According to GAM, HfZr2SiO8 (space group Pmmn) (remark: doubtful: it includes the strain energy of another functional's geometry) has a formation energy from the elements of -2.71 eV atom⁻¹.

According to PET-OMat-S (machine-learned potential), Sc5SbBi4 (space group Immm) has a formation energy from the elements of -0.70 eV atom⁻¹.

According to LDA, Hf2TiWC4 (space group C2/m) (remark: doubtful: it includes the strain energy of another functional's geometry) has a formation energy from the elements of -0.76 eV atom⁻¹.

At the r²SCAN level, scheelite-type calcium wolframate shows a formation energy from the elements of -2.87 eV atom⁻¹. Experimentally, CaWO4 (I41/a) has a formation enthalpy of -1623 kJ/mol (298 K).

At the PET-OMAD-S (machine-learned potential) level, PbHgSe2 (space group P-3m1) shows a formation energy from the elements of -0.27 eV atom⁻¹.

According to MS2, In6P3NSb2 (space group P3m1) (remark: doubtful: it includes the strain energy of another functional's geometry) has a formation energy from the elements of 0.02 eV atom⁻¹.

At the AM05 level, PtNi2In (space group I-4m2) (remark: doubtful: it includes the strain energy of another functional's geometry) shows a formation energy from the elements of -0.15 eV atom⁻¹.

At the HSE06 level, Rh5Pt (space group Cmmm) shows a formation energy from the elements of -0.02 eV atom⁻¹.

At the GGA-PBEsol level, Zr4VCrN6 (space group C2/m) shows a formation energy from the elements of -1.47 eV atom⁻¹.

According to SCAN, magnesium metavanadate (space group C2/m) has a formation energy from the elements of -2.69 eV atom⁻¹. As measured, MgV2O6 (C2/m) has a formation enthalpy of -2202 kJ/mol, or -2.536 eV/atom (298 K).

At the PET-OMat-S (machine-learned potential) level, Ni6Cu5Al (space group Immm) shows a formation energy from the elements of -0.10 eV atom⁻¹.

At the r²SCAN level, Co3Ni4Pd (space group P2/m) (remark: doubtful: it includes the strain energy of another functional's geometry) shows a formation energy from the elements of 0.02 eV atom⁻¹.